DFT results

- clean Cu2O(111) surface, surface Cu atom (bonded to O; 2.8 Å below the adsorbate-free surface's top heavy atom; one of 4 alike) beside reacted AlMe2Cl (split into CH3AlCl (on Cu and O) and CH3O (with O from the slab, with no bond to the surface)), 0.81 nm⁻² coverage: r2SCAN ΔSCF on r2SCAN+rVV10 geometries (remark: its lab check passed, but had no case like this; another termination may be more stable; the surface is metastable, as it has a lower form; other products may be lower; less sure for a transition metal in a compound) Cu 2p3/2 binding energy shift relative to the substrate peak 0.17 eV, initial-state component of the Cu 2p3/2 binding energy shift with respect to the substrate line 0.15 eV, final-state contribution to the Cu 2p3/2 core-level shift relative to the substrate peak 0.02 eV